First-principles data

formula & space group & method & remark & result \\
\hline
BeCdGe2As4 & I-42m & Boltzmann equation in the hybrid HSE06 & k-mesh untested & max/min LTC anisotropy at 300 K (DFT-HSE06 + BTE) 1.42; HSE06 Boltzmann-transport lattice thermal conductivity κl along the poorest-conducting direction at 300 K 13.53 W/m-K; orientation-averaged phonon thermal conductivity at 300 K calculated with the HSE06 hybrid functional 17.3 W/m-K \\
Mg2CdTe3 & Cc & Boltzmann equation in the hybrid HSE06 & - & max/min LTC anisotropy at 300 K (DFT-HSE06 + BTE) 1.15; HSE06 Boltzmann-transport lattice thermal conductivity κl along the poorest-conducting direction at 300 K 5.05 W/m-K; mode-averaged relative phonon linewidth ⟨Γ/ω⟩ (HSE06 + BTE, 300 K) 1.10 %; orientation-averaged phonon thermal conductivity at 300 K calculated with the HSE06 hybrid functional 5.3 W/m-K \\
MgGeAs2 (magnesium germanium arsenide) & I-42d & Boltzmann equation in the hybrid HSE06 & - & max/min LTC anisotropy at 300 K (DFT-HSE06 + BTE) 1.14; HSE06 Boltzmann-transport lattice thermal conductivity κl along the poorest-conducting direction at 300 K 15.05 W/m-K; mode-averaged phonon linewidth normalized by frequency at 300 K with the HSE06 hybrid functional 0.6 %; average lattice thermal conductivity at 300 K from the Boltzmann transport equation (HSE06) 15.75 W/m-K \\
La4PtTe3 & Cmmm & Boltzmann equation in the hybrid HSE06 & without scattering by electrons; metallic, and in good metals electrons carry most of the heat; the lattice part leaves out scattering by electrons, so may be too high & max/min LTC anisotropy at 300 K (DFT-HSE06 + BTE) 1.46; HSE06 Boltzmann-transport lattice thermal conductivity κl along the poorest-conducting direction at 300 K 2.99 W/m-K; orientation-averaged phonon thermal conductivity at 300 K calculated with the HSE06 hybrid functional 3.6 W/m-K \\
MnPd5S & P4/mmm & Boltzmann equation in the hybrid HSE06 & without scattering by electrons or spins, k-mesh untested; metallic, and in good metals electrons carry most of the heat; the lattice part leaves out scattering by electrons, so may be too high & max/min LTC anisotropy at 300 K (DFT-HSE06 + BTE) 2.68; HSE06 Boltzmann-transport lattice thermal conductivity κl along the poorest-conducting direction at 300 K 1.71 W/m-K; orientation-averaged phonon thermal conductivity at 300 K calculated with the HSE06 hybrid functional 3.64 W/m-K \\
Ga2AlTe3 & C2/m & Boltzmann equation in the hybrid HSE06+D3 & relaxed again to an a axis 7% shorter than its try's & max/min LTC anisotropy at 300 K (DFT-HSE06 + BTE) 4.94; coherence fraction κC/κL at 300 K (HSE06, BTE) 1.22 %; mode-averaged relative phonon linewidth ⟨Γ/ω⟩ (HSE06 + BTE, 300 K) 0.96 %; HSE06 Boltzmann-transport lattice thermal conductivity κl along the poorest-conducting direction at 300 K 1.70 W/m-K; average lattice thermal conductivity at 300 K from the Boltzmann transport equation (HSE06) 4.68 W/m-K; average lattice thermal conductivity at 300 K for a grain size of 20 nm (HSE06) 1.57 W/m-K \\
NiSiO3 & C2/c & Boltzmann equation in the hybrid HSE06 & without scattering by spins & max/min LTC anisotropy at 300 K (DFT-HSE06 + BTE) 2.41; HSE06 Boltzmann-transport lattice thermal conductivity κl along the poorest-conducting direction at 300 K 3.30 W/m-K; orientation-averaged phonon thermal conductivity at 300 K calculated with the HSE06 hybrid functional 5.08 W/m-K \\
In5P3Te3 & Pmm2 & Boltzmann equation in the hybrid HSE06 & k-mesh untested & max/min LTC anisotropy at 300 K (DFT-HSE06 + BTE) 3.10; HSE06 lattice thermal conductivity along the least conductive direction at 300 K 2.23 W/m-K; average lattice thermal conductivity at 300 K from the Boltzmann transport equation (HSE06) 4.08 W/m-K \\